Simulation summary

bare Ru(0001), ordered monolayer of the thiol C12H23F3S (R-SH → RS* + ½ H2, R = 12,12,12-trifluorododecyl); optB88-vdW on rev-vdW-DF2 geometries (remark: this kind of calculation missed its lab check); coverage Γ of lowest E per molecule (tested at 3.17, 3.97 and 4.54): 3.17 molecules/nm²
free-standing (010) slab of monoclinic (P21/c) HfO$_2$ with 6 cation layers, with 2 adsorbed HF per face in a 26 Å² surface unit cell; one-shot HSE06 on r²SCAN+rVV10 orbitals and geometries (remark: not checked against measurements; sensitive to the arrangement of H; the k-mesh can miss a band edge); E$_{vac}$ − E$_{CBM}$(bulk) averaged over both faces: 2.53 eV
first transition state in the aqueous cleavage of the Si-O bond of Si(OH)3-OB(OH)3⁻ (a cluster model of borosilicate glass) by HF with H3O⁺, 3 further explicit waters, etchant at 1 mol/L, its parts already together, associative path; at this point: Si-F forms; ωB97M-V/SMD//B3LYP-D4; Si–O(leaving group) Wiberg bond index: 0.73; central Si atomic charge (IAO): 1.91 e; IAO charge on the leaving O: -0.88 e; Wiberg bond index of the forming Si–F bond: 0.27
amorphous In-Zn-O with In:Zn = 5:1, O atom (neighbours In at 2.12 Å (which has 4 O), In at 2.14 Å (5 O), In at 2.29 Å (6 O), In at 2.36 Å (6 O); 2.42 Å from the defect) at an O vacancy holding two H (charge 0; as two H on metals; the missing O was bonded to 3 In; nearest metals In at 2.0 Å, In at 2.1 Å, In at 2.3 Å, In at 2.8 Å and In at 3.3 Å); HSE06 ΔSCF on r²SCAN geometries (remark: not checked against measurements; a learned potential made the glass); O 1s XPS binding energy shift vs. the mean over O atoms in the defect-free film: 0.28 eV
gaseous BaO⁻, doublet, anion of: barium monoxide; ωB97X-D3(BJ); Ba Hirshfeld charge: -0.21 e; O Hirshfeld charge: -0.79 e; Hirshfeld spin density on Ba: 1.00; Hirshfeld spin density on O: 0.00
hydrogen-passivated silicon (001) surface with 2×1 periodicity, reaction H* + H* → H2(g) (recombinative desorption) at facing atoms of two dimer rows (Si-H and Ge-H), 2.36 nm² supercell; RPBE//r²SCAN+rVV10 (remark: not checked against measurements; the path was followed in a higher electronic state); reaction energy with products still adsorbed: 1.84 eV; desorption energy of the volatile product: -0.04 eV
NH adsorbed on the Hf/N termination of HfN(100); r²SCAN+rVV10//rev-vdW-DF2 (remark: the same calculation in rev-vdW-DF2 missed its lab check; the program warned about an electronic state); ΔE$_{form}$ (ref. NH$_3$(g) and H$_2$(g)): -0.35 eV
amorphous InGaZnO4 of low density (5.53 g/cm³), O atom (bonded to 2 In and 1 Zn; 2.72 Å from the defect) at interstitial H (charge +1; as a hydroxyl; nearest metals In at 2.6 Å, In at 2.6 Å, In at 2.7 Å, Ga at 2.8 Å and Ga at 2.8 Å); HSE06 on r²SCAN geometries (remark: such values missed their lab check; a learned potential made the glass; includes a lasting rearrangement of the glass); ¹⁷O NMR quadrupolar coupling parameter C_Q: 5.40 MHz